Computed values

monoclinic ordered Mg0.5Zn0.5Se0.75Te0.25 (Cm, monoclinic), neutral Zn monovacancy (V(Zn)) (next to 4 Se), 32-atom cell, chemical potentials of the pure elements / r2SCAN / defect formation energy 3.8 eV
La2ScPt3Si4 (P-4m2), neutral Sc-on-Pt antisite (4-fold site), 30-atom cell, from the pure elements / PET-OMat-S (machine-learned potential) / defect formation energy 2.0 eV
SrIn2N2 (P63/mmc), neutral In vacancy, 40-atom cell, from the pure elements / PET-OMat-S+D3(BJ) (machine-learned potential) / defect formation energy 4.2 eV
monoclinic KHO (P21/c, monoclinic), neutral O monovacancy (V(O)), 24-atom cell, chemical potentials of the pure elements / r2SCAN / defect formation energy 3.9 eV
monoclinic ordered Zr0.5Ti0.5Ge2O6 (C2, monoclinic), neutral Ge monovacancy (V(Ge)) (site 1 of 2), 36-atom cell, chemical potentials of the pure elements / r2SCAN / defect formation energy 10.2 eV
trigonal LaCuGa (P31m, trigonal), neutral Ga monovacancy (V(Ga)), 27-atom cell, chemical potentials of the pure elements / r2SCAN+SOC (remark: doubtful: it includes the strain energy of another functional's geometry) / defect formation energy 2.0 eV
monoclinic Sc2Cr2CSi2 (C2/m, monoclinic), neutral Si-on-C antisite (Si(C)), 28-atom cell, chemical potentials of the pure elements / LDA (remark: doubtful: it includes the strain energy of another functional's geometry) / defect formation energy 1.7 eV
tetragonal YPt9Ga2 (P4/mmm, tetragonal), neutral Pt monovacancy (V(Pt)) (site 1 of 4), 24-atom cell, chemical potentials of the pure elements / PET-OMAD-S (machine-learned potential) / defect formation energy 1.5 eV
orthorhombic MnCo5Ga6 (Immm, orthorhombic), neutral Mn-on-Co antisite (Mn(Co)) (site 1 of 3), 24-atom cell, chemical potentials of the pure elements / PET-OMat-S (machine-learned potential) / defect formation energy 0.6 eV
cubic Zr2MoCu (Fm-3m, cubic), neutral H interstitial (H(i)), 32-atom cell, chemical potentials of the pure elements / vdW-DF3-opt2 (remark: doubtful: it includes the strain energy of another functional's geometry) / defect formation energy -0.3 eV
trigonal Cd3SSe2 (P3m1, trigonal), neutral Se monovacancy (V(Se)) (site 3 of 4), 36-atom cell, chemical potentials of the pure elements / r2SCAN / defect formation energy 3.1 eV
monoclinic YSc3Al2N6 (P2/m, monoclinic), neutral Al monovacancy (V(Al)), 24-atom cell, chemical potentials of the pure elements / rSCAN (remark: doubtful: it includes the strain energy of another functional's geometry) / defect formation energy 6.6 eV